Calculations on an As atom (bonded to 1 H at 1.52 Å, 1 Ga at 2.50 Å and 1 In at 2.65 Å; bonded to the added H; 0.8 Å into the In0.5Ga0.5As from the interface) at a regular As-As bond with added 2 H (charge 0; 1.2 Å into the In0.5Ga0.5As from the interface) in a stack of Al$_{2}$O$_{3}$/In$_{0.5}$Ga$_{0.5}$As(001) stack (As-terminated substrate) with HSE06 ΔSCF (remark: atoms' shifts narrowly missed their lab check; one small model of the interface; the alloy is an ordered stand-in; atoms move off their sites) yield a defect-induced shift in the As 3d binding energy of the same atom of 0.06 eV.

Calculations on Zn$_{Ga}$-S$_{As}$ in ZB gallium monoarsenide (charge 0, atom: As with 1 Zn at 2.43 Å and 3 Ga at 2.43 to 2.44 Å, 2.4 Å from the defect) with PBEsol ΔSCF on r2SCAN geometries (remark: such values missed their lab check; one k-point can split like atoms by about 0.3 eV) yield an As 3d core-level shift relative to the perfect crystal of -0.23 eV.